First-principles data

We ran rev-vdW-DF2 on CH3CH2I adsorbed on Ru(0001) precovered with 1.3 cod per nm² (1.59 nm² cell, cod: 1,5-cyclooctadiene) (remark: this method missed its lab check on clean surfaces) and found that its ΔE_ads (negative for stable adsorption) is -1.22 eV.